Within PBEsol, the (100) surface of Nb6MoCr (space group I4/mmm) (11.3 Å film) is found to have a surface energy per unit area of 2.5 J m⁻².

Within PBEsol, orthorhombic Ta3W2Mo3 (space group Immm) is found to have a heat of formation of -0.2 eV atom⁻¹.

monoclinic Bi2In2STe5 (space group P2/m) was studied in r2SCAN+rVV10, where its density of electronic states g(E) within roughly 0.4 eV on either side of the Fermi level equals 0.346 states/eV per atom.

The (010) surface of CuPdBiSe3 (space group P212121) (4.0 Å film) was studied in r²SCAN, where its calculated lowest direct bandgap equals 0.318 eV.